Simulation summary

ReDyCaH$_{6}$ (F-43m, cubic) by DFT-r2SCAN => average volume per atom 10.2 Å3/atom
C$_{18}$H$_{12}$F$_{2}$O$_{6}$ (P2$_{1}$/c, monoclinic) by r²SCAN+rVV10 => C–H nearest-neighbor distance 1.08 Å, NN C–C separation 1.20 Å, C–O nearest-neighbor distance 1.21 Å, C–F nearest-neighbor distance 1.35 Å
AuPt$_{2}$Sr$_{2}$ (Immm, orthorhombic) by DFT-r2SCAN => NN Pt–Pt separation 2.68 Å, Pt–Au nearest-neighbor distance 2.78 Å, Sr–Pt nearest-neighbor distance 3.10 Å
RbKIn2Br4 (P2/m) by r²SCAN+rVV10 => mean atoms-in-molecules (AIM) basin volume for Rb 28.4 Å^3, mean atoms-in-molecules (AIM) basin volume for K 22.4 Å^3, mean atoms-in-molecules (AIM) basin volume for In 32.7 Å^3, mean atoms-in-molecules (AIM) basin volume for Br 44.2 Å^3